LAK on r2SCAN geometries run on amorphous In-Ga-Zn-O (In:Ga:Zn = 2:3:1), H atom (neighbours Ga at 1.67 Å (which has 3 O), In at 1.82 Å (3 O); nearest O at 2.62 and 2.67 Å) at an O vacancy holding one H (charge +1; as H on metal; the missing O was bonded to 2 In and 1 Ga; nearest metals Ga at 1.9 Å, In at 1.9 Å, In at 2.5 Å, Ga at 2.9 Å and Zn at 3.0 Å) (remark: such values missed their lab check, which had only other elements; a learned potential made the glass) finished: ²H NMR quadrupolar coupling parameter C_Q = 0.100 MHz, asymmetry parameter η of the electric field gradient tensor = 0.08
rev-vdW-DF2 run on the reaction RhCl3* → RhCl2* + Cl* on Rh(111) precovered with 9.9 CO per nm², 1.01 nm² cell finished: Rh-Cl bond length in the transition state (breaking bond) = 3.10 angstrom, TS imaginary mode frequency with a frozen slab (absolute value) = 31 cm^-1, transition-state net Bader charge of the adsorbate = -0.13 e, E_ZPE(TS) − E_ZPE(IS) = -0.03 eV
r2SCAN+rVV10 run on otherwise H-covered Si(110), band of the Si-O stretch of OH bonded to Si (mixed with the bend of OH bonded to Si; motion of the slab's own bonds; one mode per cell) at the reacting site after the step H2O(g) → OH* + H* (at two bonded surface atoms (bare Si and bare Si)), 1.3 nm² cell (remark: not checked against measurements; the product may have lower forms) finished: surface-normal component of the infrared intensity per cell = 48 km/mol
PBEsol on HSE06 geometries run on beta-Ga₂O₃ (C2/m, monoclinic), tellurium incorporated on the oxygen sublattice (TeO), charge +1, spin 1/2, on the O site with 3 Ga at a mean 1.91 Å, about Cs symmetry, nucleus: Ga with 3 O at 1.82 to 1.83 Å and 1 Te at 2.51 Å, 2.51 Å from the atom with the most spin (remark: this charge is never the stable one; the isotropic part lacks core polarization) finished: gallium-69 contact hyperfine constant = -24.1 MHz, b(⁶⁹Ga) (axial hf term, A∥ = a + 2b) = -0.45 MHz